Crystal; Space group; Case; Method; Remark; Result
amorphous indium-gallium oxide (2:1 In:Ga); -; "In atom (bonded to 5 O; to 6 O without the defect; 3.71 Å from the defect) at interstitial H (charge -1; as H on metal; nearest metals Ga at 1.6 Å, In at 2.3 Å, In at 2.9 Å, In at 3.5 Å and In at 3.6 Å)"; r²SCAN; "such values missed their lab check, which had only other elements; a learned potential made the glass; usually not the lowest form at this charge; includes a lasting rearrangement of the glass"; "indium-115 quadrupolar coupling C_Q 483 MHz; electric field gradient asymmetry parameter 0.23"
electron-impact dissociative ionization of gaseous Ni(OH)(hfac) to neutral Ni(OH) and a rearranged hfac⁺ cation, with 2 electrons leaving; -; hfac: hexafluoroacetylacetonato; r2SCAN-D4//ωB97X-D3(BJ); not checked against measurements; thermochemical threshold at 0 K 14.68 eV
Rh (metallic rhodium); #225; randomly distributed Nb_Rh substitutional defects, defect-to-lattice-site ratio 5.8:100; GGA-PBEsol; -; "mass density 12.4 g cm⁻³; ΔV/V_0 vs. the defect-free crystal with equal site count (uncertainty ≥ 0.5 percentage points) 1.7 %"
interstitial H atom close to the interface of amorphous SiO₂ with single-layer MoS₂; -; 0.4 Å into monolayer MoS₂ from interface 1, bonded to 1 O in charge state +1 and to 1 S in charge state -1; TASK; "one site in one model; includes a wider rearrangement of the stack; its depth differs with its charge; the same calculation in HSE06 missed its lab check"; effective correlation energy U (negative for negative-U behavior), charge state 0 0.34 eV
SiO₂ (nitrided) on SiC (4H polytype, (112̄0) plane); -; "Si atom (bonded to 1 H at 1.48 Å, 1 N at 1.81 Å and 2 C at 1.82 to 1.92 Å; 5.7 Å from the defect's centre; 0.7 Å into the 4H-SiC from the interface) at interstitial H (charge -1; 2.4 Å into the amorphous SiO2 from the interface) in a stack"; HSE06 ΔSCF; "atoms' shifts narrowly missed their lab check; one small model of the interface; the frozen core made Si's shifts 12% too large in test molecules"; Si 2p chemical shift relative to the same atom in the absence of the defect -1.00 eV
ligand-exchange pathway from SiBr₄ + Al(C₂H₅)₃ to SiBr₃CH₂CH₃ + Al(C₂H₅)₂Br in the gas phase; -; -; ωB97M-V//ωB97X-D3(BJ); -; "quantum tunnelling correction factor at 100 °C from the Eckart model for the highest transition state 1; quantum tunnelling correction factor at 200 °C from the Eckart model for the highest transition state 1; quantum tunnelling correction factor at 300 °C from the Eckart model for the highest transition state 1; quantum tunnelling correction factor at 400 °C from the Eckart model for the highest transition state 1"
bilayer of GaSe-type GaInS2 (S-Ga-In-S from the bottom) on SnSe2 in AbC BccB stacking; -; bottom-up stacking notation, uppercase anions, strained into a commensurate 1×1 cell; rev-vdW-DF2; not checked against measurements; "potential step (top vacuum minus bottom vacuum) -236.7 mV; interlayer shear mode (SM) frequency for rigid layers 14.3 cm⁻¹; interlayer breathing frequency ω_LB in the rigid-layer model 27.5 cm⁻¹"
bixbyite indium sesquioxide; -; substitutional sodium impurity at the indium site, charge 0, C2 symmetry, local vibrational mode: the only one, mainly a stretch of O-O; RPBE at r2SCAN's lattice; its lab check passed, but had no case like this; wave number within the harmonic approximation 778 cm⁻¹